Simulation summary

DFT (r2SCAN) gives sudburyite (PdSb) an energy width of the hyperbolic regime of 0.00 eV, a metric chroma (C*) of 11, a color coordinate L* of 87, a red–green coordinate a* of -3, a CIELAB yellow-blue coordinate b* of 11 and a lowest plasma energy ħω_p over all polarisations of 6.78 eV. DFT (r2SCAN) gives SrPdCd$_2$ in Cmcm an energy width of the hyperbolic regime of 0.00 eV, a metric chroma (C*) of 13, a color coordinate L* of 84, a red–green coordinate a* of 4, a CIELAB yellow-blue coordinate b* of 12 and a lowest plasma energy ħω_p over all polarisations of 3.60 eV. DFT (r2SCAN) predicts that BaGa$_4$B$_5$ in P4/mmm has an energy width of the hyperbolic regime of 0.05 eV, a metric chroma (C*) of 5, a color coordinate L* of 92, a red–green coordinate a* of 0.00, a CIELAB yellow-blue coordinate b* of 5 and a lowest plasma energy ħω_p over all polarisations of 0.93 eV. r²SCAN+rVV10 gives PtTeI in Pmmn an energy width of the hyperbolic regime of 1.83 eV, a metric chroma (C*) of 10, a color coordinate L* of 76, a red–green coordinate a* of 2, a CIELAB yellow-blue coordinate b* of 9 and a lowest plasma energy ħω_p over all polarisations of 1.36 eV. r²SCAN+rVV10 predicts that Pd$_3$PbBi in P-6m2 has an energy width of the hyperbolic regime of 0.00 eV, a metric chroma (C*) of 4, a color coordinate L* of 81, a red–green coordinate a* of -2, a CIELAB yellow-blue coordinate b* of 4 and a lowest plasma energy ħω_p over all polarisations of 4.72 eV. r²SCAN+rVV10 predicts that ThGeS in P4/nmm has an energy width of the hyperbolic regime of 0.97 eV, a metric chroma (C*) of 4, a color coordinate L* of 71, a red–green coordinate a* of 1, a CIELAB yellow-blue coordinate b* of 3 and a lowest plasma energy ħω_p over all polarisations of 1.10 eV. r²SCAN+rVV10 gives Li$_{11}$Cd$_7$Sn$_2$As$_8$ in P-4m2 an energy width of the hyperbolic regime of 0.00 eV, a metric chroma (C*) of 5, a color coordinate L* of 61, a red–green coordinate a* of 0.00, a CIELAB yellow-blue coordinate b* of -5 and a lowest plasma energy ħω_p over all polarisations of 0.59 eV. DFT (r2SCAN) predicts that TiVC in R3m has an energy width of the hyperbolic regime of 0.00 eV, a metric chroma (C*) of 9, a color coordinate L* of 79, a red–green coordinate a* of -4, a CIELAB yellow-blue coordinate b* of 8 and a lowest plasma energy ħω_p over all polarisations of 1.83 eV. DFT (r2SCAN) predicts that YNiIn$_2$ in Cmcm has an energy width of the hyperbolic regime of 0.00 eV, a metric chroma (C*) of 6, a color coordinate L* of 77, a red–green coordinate a* of 0.00, a CIELAB yellow-blue coordinate b* of 6 and a lowest plasma energy ħω_p over all polarisations of 3.20 eV. DFT (r2SCAN) predicts that Hf$_2$MoB$_6$ in R-3m has an energy width of the hyperbolic regime of 0.00 eV, a metric chroma (C*) of 9, a color coordinate L* of 76, a red–green coordinate a* of -1, a CIELAB yellow-blue coordinate b* of 9 and a lowest plasma energy ħω_p over all polarisations of 6.11 eV. DFT (r2SCAN) predicts that Nb$_3$Pd$_8$In$_7$ in P4/mmm has an energy width of the hyperbolic regime of 0.00 eV, a metric chroma (C*) of 4, a color coordinate L* of 76, a red–green coordinate a* of 3, a CIELAB yellow-blue coordinate b* of 2 and a lowest plasma energy ħω_p over all polarisations of 3.24 eV. DFT (r2SCAN) predicts that PdHg$_2$ in P4/mmm has an energy width of the hyperbolic regime of 0.00 eV, a metric chroma (C*) of 7, a color coordinate L* of 81, a red–green coordinate a* of -1, a CIELAB yellow-blue coordinate b* of 7 and a lowest plasma energy ħω_p over all polarisations of 5.52 eV. DFT (r2SCAN) gives TiIr$_3$B in Pm-3m an energy width of the hyperbolic regime of 0.00 eV, a metric chroma (C*) of 6, a color coordinate L* of 79, a red–green coordinate a* of 0.00, a CIELAB yellow-blue coordinate b* of -6 and a lowest plasma energy ħω_p over all polarisations of 2.99 eV. DFT (r2SCAN) gives Li$_2$Mg$_2$AuCd$_5$ in R-3m an energy width of the hyperbolic regime of 0.00 eV, a metric chroma (C*) of 2, a color coordinate L* of 93, a red–green coordinate a* of -2, a CIELAB yellow-blue coordinate b* of -1 and a lowest plasma energy ħω_p over all polarisations of 6.95 eV. DFT (r2SCAN) predicts that LiMg$_2$Bi in Fm-3m has an energy width of the hyperbolic regime of 0.00 eV, a metric chroma (C*) of 14, a color coordinate L* of 86, a red–green coordinate a* of -6, a CIELAB yellow-blue coordinate b* of 13 and a lowest plasma energy ħω_p over all polarisations of 5.26 eV. DFT (r2SCAN) gives WAlB MAB phase an energy width of the hyperbolic regime of 0.08 eV, a metric chroma (C*) of 6, a color coordinate L* of 69, a red–green coordinate a* of 0.00, a CIELAB yellow-blue coordinate b* of -6 and a solar-weighted absorptance of a planar surface of 52 %. DFT (r2SCAN) gives YNbP in Pnma an energy width of the hyperbolic regime of 0.00 eV, a metric chroma (C*) of 4, a color coordinate L* of 75, a red–green coordinate a* of 1, a CIELAB yellow-blue coordinate b* of 4 and a lowest plasma energy ħω_p over all polarisations of 2.07 eV. DFT (r2SCAN) predicts that NaPd2In in I4/mmm has an energy width of the hyperbolic regime of 0.00 eV, a metric chroma (C*) of 8, a color coordinate L* of 81, a red–green coordinate a* of 3, a CIELAB yellow-blue coordinate b* of 7 and a lowest plasma energy ħω_p over all polarisations of 5.56 eV. r²SCAN+rVV10 predicts that Ba$_2$PtCuP$_2$ in P-6m2 has an energy width of the hyperbolic regime of 0.58 eV, a metric chroma (C*) of 9, a color coordinate L* of 66, a red–green coordinate a* of -2, a CIELAB yellow-blue coordinate b* of 8 and a lowest plasma energy ħω_p over all polarisations of 0.25 eV. DFT (r2SCAN) gives SrCaGa$_2$Si$_2$ in P-6m2 an energy width of the hyperbolic regime of 0.00 eV, a metric chroma (C*) of 5, a color coordinate L* of 69, a red–green coordinate a* of -1, a CIELAB yellow-blue coordinate b* of -5 and a lowest plasma energy ħω_p over all polarisations of 3.52 eV. DFT (r2SCAN) predicts that FeN4 in Fd-3m has an energy width of the hyperbolic regime of 0.00 eV, a metric chroma (C*) of 43, a color coordinate L* of 45, a red–green coordinate a* of 9, a CIELAB yellow-blue coordinate b* of 42 and a solar-weighted absorptance of a planar surface of 71 %. DFT (r2SCAN) gives LiIn$_3$ in I4/mmm an energy width of the hyperbolic regime of 0.00 eV, a color coordinate L* of 94 and a lowest plasma energy ħω_p over all polarisations of 5.96 eV. DFT (r2SCAN) gives CaHgPb2 in P4/mmm an energy width of the hyperbolic regime of 0.00 eV, a metric chroma (C*) of 4, a color coordinate L* of 90, a red–green coordinate a* of 2, a CIELAB yellow-blue coordinate b* of 3 and a lowest plasma energy ħω_p over all polarisations of 6.48 eV. r²SCAN+rVV10 gives KAc$_2$SbTe$_5$ in Pmm2 an energy width of the hyperbolic regime of 1.91 eV, a metric chroma (C*) of 26, a color coordinate L* of 69, a red–green coordinate a* of 7, a CIELAB yellow-blue coordinate b* of 25 and a lowest plasma energy ħω_p over all polarisations of 0.04 eV. r²SCAN+rVV10 predicts that SrSnP in P4/nmm has an energy width of the hyperbolic regime of 0.57 eV, a metric chroma (C*) of 12, a color coordinate L* of 70, a red–green coordinate a* of -3, a CIELAB yellow-blue coordinate b* of 11 and a lowest plasma energy ħω_p over all polarisations of 1.84 eV. r²SCAN+rVV10 gives BaHgSbP in P4/nmm an energy width of the hyperbolic regime of 1.05 eV, a metric chroma (C*) of 11, a color coordinate L* of 68, a red–green coordinate a* of 3, a CIELAB yellow-blue coordinate b* of -10 and a lowest plasma energy ħω_p over all polarisations of 0.96 eV. DFT (r2SCAN) gives ThGe2 in Cmcm an energy width of the hyperbolic regime of 0.00 eV, a metric chroma (C*) of 1, a color coordinate L* of 77, a red–green coordinate a* of 0.00, a CIELAB yellow-blue coordinate b* of 1 and a lowest plasma energy ħω_p over all polarisations of 2.00 eV. r²SCAN+rVV10 predicts that HfSI in P4$_2$/mmc has an energy width of the hyperbolic regime of 1.25 eV, a metric chroma (C*) of 5, a color coordinate L* of 60, a red–green coordinate a* of -4, a CIELAB yellow-blue coordinate b* of -4 and a lowest plasma energy ħω_p over all polarisations of 1.02 eV. r²SCAN+rVV10 predicts that NaSrSn$_2$P$_2$ in P4mm has an energy width of the hyperbolic regime of 0.29 eV, a metric chroma (C*) of 5, a color coordinate L* of 69, a red–green coordinate a* of -2, a CIELAB yellow-blue coordinate b* of 4 and a lowest plasma energy ħω_p over all polarisations of 1.67 eV. DFT (r2SCAN) gives YGa3 in Pm-3m an energy width of the hyperbolic regime of 0.00 eV, a metric chroma (C*) of 2, a color coordinate L* of 88, a red–green coordinate a* of -2, a CIELAB yellow-blue coordinate b* of 0.00 and a lowest plasma energy ħω_p over all polarisations of 7.17 eV. DFT (r2SCAN) predicts that MgPt$_2$Ga$_2$Ge in P-4m2 has an energy width of the hyperbolic regime of 0.00 eV, a metric chroma (C*) of 21, a color coordinate L* of 85, a red–green coordinate a* of 3, a CIELAB yellow-blue coordinate b* of 21 and a lowest plasma energy ħω_p over all polarisations of 6.21 eV. DFT (r2SCAN) gives MgCdPb in P4mm an energy width of the hyperbolic regime of 0.00 eV, a metric chroma (C*) of 0.00, a color coordinate L* of 93, a red–green coordinate a* of 0.00, a CIELAB yellow-blue coordinate b* of 0.00 and a lowest plasma energy ħω_p over all polarisations of 6.13 eV.